{"compound": "NiCo2Si6", "space_group": "P-3m1, No. 164", "system": "As on the Si site (next to 4 Co), 16.7% As-doped", "method": "AM05", "density of states N(E) averaged over approximately E_F ± 0.4 eV [states/eV per atom]": 0.215}
{"compound": "Ir2Pd", "space_group": "I4/mmm", "method": "PW91", "density of states N(E) averaged over approximately E_F ± 0.4 eV [states/eV per atom]": 1.234}
{"compound": "ZnMg2O3", "system": "(001) slab, ~9 Å thick ({110} of the parent cubic lattice), outermost Mg replaced by Cd", "method": "PBE+rVV10L", "conduction band minimum below the vacuum level [eV]": 4.36}
{"compound": "ZB indium arsenide", "system": "neutral Cu at an interstitial site, supercell of 32 atoms, under indium-rich conditions", "method": "PBE+D3(BJ)", "remark": "doubtful: it includes the strain energy of another functional's geometry", "defect formation enthalpy ΔH_f [eV]": 1.68}
{"compound": "In3Al3As2PBi3", "space_group": "Cm, No. 8", "method": "PET-OMat-S+D3(BJ) (machine-learned potential)", "VRH shear modulus G [GPa]": 24.03, "E_Hill [GPa]": 61.92, "ω_max(Γ) of the simulation cell [1/cm]": 402.0, "E_mix (ref. InAlAsBi and InAlPBi, both R3m) [meV per atom]": -0.556, "Hill-averaged Poisson ratio": 0.288, "isotropic aggregate V_P [km s⁻¹]": 3.751}
{"compound": "NiPtGeSi", "space_group": "P2_1/m, No. 11", "system": "neutral Ge-on-Pt antisite defect, 32-atom cell, μ_i = μ_i(pure element)", "method": "r²SCAN+rVV10", "remark": "doubtful: it includes the strain energy of another functional's geometry", "defect formation enthalpy ΔH_f [eV]": 2.77}
{"compound": "β-manganese monoboride(001) surface", "system": "t_film = 8.1 Å", "method": "DFT (PBEsol)", "magnetization M [μB per atom]": 0.78}
{"compound": "NiPt4Si5", "space_group": "P3m1, No. 156", "system": "Al on the Si site (site 2 of 5), 6.67% Al-doped", "method": "DFT (PBE)", "density of states N(E) averaged over approximately E_F ± 0.4 eV [states/eV per atom]": 0.368}
{"compound": "SnGe9Si2", "space_group": "P3m1, No. 156", "method": "DFT (PBEsol)", "unit-cell parameter a [Å]": 4.020, "unit cell dimension c [Å]": 19.94}
{"compound": "AgNa4Cl3Br2", "space_group": "Immm, No. 71", "method": "PET-MAD-S 1.6 (machine-learned potential)", "mean atomic volume [Å3/atom]": 23.6}
{"compound": "Ca4PAsI2(010) surface", "space_group": "C2/m, No. 12", "system": "t_film = 10.9 Å", "method": "DFT (PBE)", "computed minimum direct band gap [eV]": 1.197}
{"compound": "LiH", "space_group": "Fm-3m", "system": "(110) surface, 14.1 Å film", "method": "LAK", "remark": "doubtful: it includes the strain energy of another functional's geometry", "γ_surf [J/m^2]": 0.77}
{"compound": "zinc-blende ZnSe", "space_group": "F-43m, No. 216", "system": "neutral Se vacancy, 32-atom supercell", "method": "DFT (PBE)", "mean outward displacement of first-shell atoms from the defect site [Å]": -0.114, "largest atomic shift in the host crystal [Å]": 0.754}
{"compound": "pyrite-type nickel disulfide", "method": "DFT (PBEsol)", "density of states N(E) averaged over approximately E_F ± 0.4 eV [states/eV per atom]": 0.712}
{"compound": "Al2GaInO6", "space_group": "Cm, No. 8", "system": "neutral O vacancy (site 2 of 6), 30-atom cell, μ_i = μ_i(pure element)", "method": "r2SCAN meta-GGA", "remark": "doubtful: it includes the strain energy of another functional's geometry", "defect formation enthalpy ΔH_f [eV]": 6.81}
{"compound": "ordered In0.5Ga0.5Sb(11-20) surface", "space_group": "P3m1, No. 156", "system": "t_film = 9.1 Å", "method": "TPSS", "ionisation energy [eV]": 4.76}
{"compound": "CdAu2NaGe2", "space_group": "Imm2, No. 44", "method": "DFT (PBE)", "compression modulus [GPa]": 48}
{"compound": "Ba2OI2", "space_group": "Ibam, No. 72", "method": "DFT (PBE)", "computed bandgap energy [eV]": 3.06}
{"compound": "AlGa5N4As2", "space_group": "P3m1, No. 156", "system": "neutral interstitial Al, 36-atom supercell", "method": "r2SCAN meta-GGA", "largest atomic shift in the host crystal [Å]": 1.761}
{"compound": "PtSTe", "space_group": "P3m1, No. 156", "system": "two-dimensional structure, 4-layer stack", "method": "DFT-LDA", "remark": "doubtful", "WF [eV]": 4.30}
{"compound": "Na6Cl5Br", "space_group": "C2/m, No. 12", "method": "DFT (PBEsol)", "unit-cell parameter a [Å]": 13.27, "unit-cell edge length b [Å]": 4.001, "unit cell dimension c [Å]": 11.32}
{"compound": "ordered Si0.5Ge0.5", "space_group": "Imm2, No. 44", "system": "neutral Ge-on-Si antisite defect (site 5 of 5), 30-atom supercell", "method": "DFT (PBEsol)", "mean outward displacement of first-shell atoms from the defect site [Å]": 0.039, "largest atomic shift in the host crystal [Å]": 0.039}
{"compound": "ordered CoGe0.25Si0.75", "space_group": "R3, No. 146", "system": "In on the Ge site, 1/4 substitution", "method": "DFT (PBE)", "energy of substitution [eV]": 1.58}
{"compound": "GaBP2(11-20) surface", "space_group": "P3m1, No. 156", "system": "t_film = 7.0 Å", "method": "optB88-vdW", "computed bandgap energy [eV]": 1.00}